When Cu on the Zn site (Cu_Zn) in AgGaZn2 (P4/mmm, #123) (1 in 16) is calculated with r2SCAN meta-GGA, the unit cell dimension a is 3.426 Å, the unit cell dimension c is 5.339 Å, the average distance from the dopant site to its 10 nearest neighbors is 2.706 Å and the volume change per atom is -0.832 %.
When vanadium on the Ti site in Ir7Si6Ti4 (Im-3m, #229) (1 in 8) is calculated with r2SCAN meta-GGA, the electronic DOS in a window of about ±0.4 eV centered on the Fermi energy is 0.478 states/eV per atom, the spin polarization around the Fermi energy is 1.52 %, the total spin magnetic moment of the cell is 1.874 μ_B and the largest atomic spin magnetic moment is 1.979 μ_B.
When a neutral vacant Ga site (Va_Ga) (site 1 of 7) in Ga13Mg3 (Amm2, #38) (32-atom cell, Mg-rich) is calculated with MS-B86bl (remark: doubtful: it includes the strain energy of another functional's geometry), the E_f is 0.45 eV.
When a neutral vacant La site (Va_La) (next to 2 Pd and 1 Pt) in La8Pd5Pt (I-4, #82) (28-atom cell, from the pure elements) is calculated with MS-PBEl (remark: doubtful: it includes the strain energy of another functional's geometry), the E_f is 1.86 eV.
We ran HSEsol on Y on the Sc site (Y_Sc) in Ga5MoSc2 (I4mm, #107) (1 in 8) and found that its electronic DOS in a window of about ±0.4 eV centered on the Fermi energy is 0.327 states/eV per atom.
We ran GGA-PBEsol on BaInSnZn2(100) surface (P4/nmm, #129) (9.3 Å film) and found that its workfunction is 3.59 eV.
We ran WC on Fe2MnNi5Pt2 (P4/mmm, #123) and found that its electronic DOS in a window of about ±0.4 eV centered on the Fermi energy is 1.307 states/eV per atom, its spin polarization around the Fermi energy is -21.53 % and its largest atomic spin magnetic moment is 2.918 μ_B.
When nitinol (TiNi) (Cmcm, #63) is calculated with optB88-vdW (remark: doubtful: it includes the strain energy of another functional's geometry), the formation energy per atom is -0.41 eV/atom. In the lab, TiNi (phase not stated) shows a formation enthalpy of -15.9 kcal/mol (298 K).
We ran r2SCAN meta-GGA on a neutral O interstitial (O_i) in B4Fe3Mn (Pmm2, #25) (32-atom cell, from the pure elements) and found that its E_f is 3.73 eV.
When a (100) slab of lead dioxide (PbO2) (I4/m, #87) (11.2 Å film) is calculated with HSE06 hybrid DFT, the calculated direct gap E_g,dir is 0.982 eV.
When O12ScY7 (Pm, #6) is calculated with mBEEF (remark: doubtful: it includes the strain energy of another functional's geometry), the alloy formation enthalpy from the Pnma parent compounds Sc2O3 and Y2O3 is 20.49 meV per atom.
When a neutral Li interstitial (Li_i) in ordered In0.75Al0.25N (Pmm2, #25) (32-atom cell, from the pure elements) is calculated with r2SCAN+D3(BJ) (remark: doubtful), the E_f is -0.05 eV.
We ran PBEsol+DMFT on Ge on the S site (Ge_S) in 2H-niobium disulfide (25% Ge) and found that its largest long-lived d-shell local moment in the paramagnetic state is 0.101 μ_B and its maximum short-time (τ = 0) d-shell moment is 1.714 μ_B.
We ran MS-PBEl on AgAu2CuIn4Te8 (Amm2, #38) and found that its formation energy per atom is -0.25 eV/atom.
When SnTe3(100) surface (P4/nmm, #129) (4.4 Å film) is calculated with PBEsol+D3 (remark: doubtful: it includes the strain energy of another functional's geometry), the surface formation energy is 0.55 J/m².
We ran HSE06 hybrid DFT on AuCa5Pd4 (P4/mmm, #123) and found that its calculated band gap E_g is 0.00 eV.